First-principles data

## Ge$_{9}$Sn$_{2}$C (Cm)
LAK results
remark: doubtful: it includes the strain energy of another functional's geometry
energy of mixing from Ge3Sn and Ge3C in the P3m1 structure: 1.785 meV/atom